First-principles data

non-polar orthorhombic (Pbcn) HfO2 with Sr on 6.25% of the cation sites and Mo on 6.25% of the cation sites, stress-free, one quasi-random Hf28Sr2Mo2O64 cell by DFT (r2SCAN) (remark: not checked against measurements) -> shortest edge of the pseudocubic cell 4.945 Å, middle edge of the pseudocubic cell 5.225 Å, longest edge of the pseudocubic cell 5.737 Å
monoclinic (P21/c) Hf0.5Zr0.5O2 with Ga on 9.38% of the cation sites and P on 9.38% of the cation sites, stress-free, one quasi-random Hf13Zr13Ga3P3O64 cell by DFT (LDA) (remark: not checked against measurements) -> shortest edge of the pseudocubic cell 5.051 Å, middle edge of the pseudocubic cell 5.135 Å, longest edge of the pseudocubic cell 5.293 Å